Computed values

DFT (LDA) gives Sr2Al2O5 [Immm] an electron band mass of 0.49 m_e.

DFT-HSE06 predicts that PbCd₃S₄ [Pm] has an electron band mass of 0.29 m_e.

DFT-HSE06 predicts that Sr₂SnBr₈ [C2/m] has an electron band mass of 0.54 m_e.

PBEsol+D3 predicts that ilmenite-type ZnSiO3 [R-3] has an electron band mass of 0.34 m_e.

DFT (LDA) gives PbTi2GeO6 [Fm-3m] (at 8 GPa) (remark: doubtful) an electron band mass of 0.59 m_e.

HSE06+D3 predicts that ZnGa₂S₄ [P3̄m1] (keeping the ZnIn₂S₄ lattice) has an electron band mass of 0.25 m_e.

DFT-r2SCAN predicts that BaSrAu2S2F2 [P4mm] has an electron band mass of 0.38 m_e.

DFT-PBEsol predicts that Ba₄PbO₅ [I4] (remark: doubtful) has an electron band mass of 0.68 m_e.

rVV10 gives C₈H₁₆N₂O₈S₂ [P1̄] (remark: doubtful: the cell isn't fully relaxed) an electron band mass of 3.61 m_e.

DFT-r2SCAN gives Mg₂C₃ [Pnnm] (under biaxial strain of -1% in the (001) plane) an electron band mass of 0.46 m_e.

HSE06+D3 predicts that C₆H₆In₂F₂O₄ [P1̄] has an electron band mass of 0.99 m_e.

DFT-PBEsol gives BaPbMo₂O₈ [I4̄] an electron band mass of 1.29 m_e.